HISS gives the Hf₂N₃Sc₂ (001) surface (C2/m, monoclinic) (10.8-Å-thick slab) a density of states within about 0.2 eV of the Fermi level of 0.311 states/eV per atom.
BEEF-vdW gives the Ni₂Pt₂W (110) surface (C2/m, monoclinic) (9.5-Å-thick slab) a density of states within about 0.2 eV of the Fermi level of 0.846 states/eV per atom.
PBEsol predicts that La₂RhSe (R-3m, rhombohedral) has a density of states within about 0.2 eV of the Fermi level of 0.573 states/eV per atom, a mean Fermi velocity of 4.351 10⁵ m/s, a shear modulus (Hill average) of 30.18 GPa, a Young's modulus (Hill average) of 79.61 GPa, an elastic constant C11 of 112.5 GPa and an elastic constant C12 of 46.70 GPa.
r2SCAN gives CrRuIrGa (F-43m) (remark: not the ground state) a density of states within about 0.2 eV of the Fermi level of 0.143 states/eV per atom, a spin polarisation near the Fermi level of 66.13 %, a shear modulus (Hill average) of 136.7 GPa, a Young's modulus (Hill average) of 346.9 GPa, an elastic constant C11 of 389.6 GPa and an elastic constant C12 of 181.4 GPa.
r2SCAN gives the IrMo₃Pt₂ (100) surface (P2/m, monoclinic) (14.6-Å-thick slab) a density of states within about 0.2 eV of the Fermi level of 0.671 states/eV per atom.
optB88-vdW predicts that the P₂SbSn₄ (10-11) surface (R-3m, rhombohedral) (7.0-Å-thick slab) has a density of states within about 0.2 eV of the Fermi level of 0.322 states/eV per atom.
OFR2 predicts that the ScZn₂Zr (110) surface (Fm-3m, cubic) (11.6-Å-thick slab) has a density of states within about 0.2 eV of the Fermi level of 0.906 states/eV per atom.
SOGGA predicts that the Pd₈Pt₂Rh (001) surface (C2/m, monoclinic) (5.9-Å-thick slab) has a density of states within about 0.2 eV of the Fermi level of 2.168 states/eV per atom.
r2SCAN predicts that a (110)-oriented film of Au₄MnY (thickness ≈ 8 Å, Pd substituted for the outermost Au) has a density of states within about 0.2 eV of the Fermi level of 0.438 states/eV per atom, a spin polarisation near the Fermi level of -15.35 % and a largest spin moment on one atom of 4.453 μB.
r2SCAN predicts that the (010) surface of RbKPt2O4 (Amm2) (9.5 Å film) has a density of states within about 0.2 eV of the Fermi level of 0.526 states/eV per atom.
r2SCAN+SOC gives InPd₃ (P6₃/mmc, hexagonal) a density of states within about 0.2 eV of the Fermi level of 0.653 states/eV per atom.
PBEsol+SOC gives Co₂Si₂W (I4/mmm, tetragonal) a density of states within about 0.2 eV of the Fermi level of 0.757 states/eV per atom.